DFT results

r2SCAN run on IrZnGa (Fdd2, No. 43) finished: heat of formation = -0.39 eV atom⁻¹
HSE06 run on orthorhombic perovskite CdHfO3 finished: heat of formation = -2.58 eV atom⁻¹
r2SCAN+U run on Sb2O5 (C2/c, No. 15), NSP calculation finished: heat of formation = -1.52 eV atom⁻¹; vs experiment: Sb2O5 (C2/c): formation enthalpy = -1.439 eV/atom (298 K)
r2SCAN run on CaRuZnP2 (P4/nmm), no spin finished: heat of formation = -0.82 eV atom⁻¹
r2SCAN+U run on Na2CoCl4 (Fd-3m, No. 227) finished: heat of formation = -1.63 eV atom⁻¹
r2SCAN run on Lu2AgF7 (Cmc21, No. 36) finished: heat of formation = -3.70 eV atom⁻¹
PBE run on FeOF (Pmn21, No. 31) finished: heat of formation = -1.52 eV atom⁻¹
r2SCAN+D3 run on Cd(OH)2·H2O (Cmc21, No. 36) finished: heat of formation = -1.11 eV atom⁻¹
r2SCAN+rVV10 run on Cs2PtP2 (Cmcm) finished: heat of formation = -0.68 eV atom⁻¹
HSE06+D3 run on Na2ZrCl6 (R-3, No. 148) finished: heat of formation = -2.08 eV atom⁻¹; vs experiment: Na2ZrCl6 (P-3m1): formation enthalpy = -1835 kJ/mol (298 K)
r2SCAN run on GdPt2Al (Pnma, No. 62) finished: heat of formation = -1.20 eV atom⁻¹
PBE+U run on CrOCl (Pmmn) finished: heat of formation = -1.93 eV atom⁻¹; vs experiment: formation enthalpy = -566.47 kJ/mol (298 K)
r2SCAN run on ZrMnRh2 (Fm-3m, No. 225) finished: heat of formation = -0.77 eV atom⁻¹
r2SCAN run on YFe3CoB4 (P21/m, No. 11) finished: heat of formation = -0.31 eV atom⁻¹
r2SCAN+U run on strontium hexaferrite (SrFe12O19) finished: heat of formation = -1.80 eV atom⁻¹
r2SCAN+rVV10 run on NaAgThS3 (C2/m, No. 12) finished: heat of formation = -1.51 eV atom⁻¹
r2SCAN run on ThCoC2 (Amm2, No. 38) finished: heat of formation = -0.33 eV atom⁻¹
PBE run on KNaNiH6 (F-43m, No. 216) finished: heat of formation = -0.17 eV atom⁻¹
HSE06+D3 run on NaBi3O4Cl2 (Amm2, No. 38) finished: heat of formation = -1.45 eV atom⁻¹
PBE run on ZrI2Cl2 (Cmmm, No. 65) finished: heat of formation = -1.31 eV atom⁻¹
r2SCAN run on Lu2CuAlO5 (P-6m2) finished: heat of formation = -3.11 eV atom⁻¹
r2SCAN+rVV10 run on Yb4Sb2O (I4/mmm, No. 139) finished: heat of formation = -1.83 eV atom⁻¹
r2SCAN+U run on CuCoF6 (C2, No. 5) finished: heat of formation = -1.85 eV atom⁻¹
r2SCAN+rVV10 run on (PH4)(PF3)2(PO2F2) (C2, No. 5) finished: heat of formation = -1.85 eV atom⁻¹